{"formula": "NbVW", "sg": "P-3m1", "xc": "RPA@r2SCAN", "mixing energy relative to V₂W and Nb₂W in the P3̄m1 structure [meV per atom]": 21.29}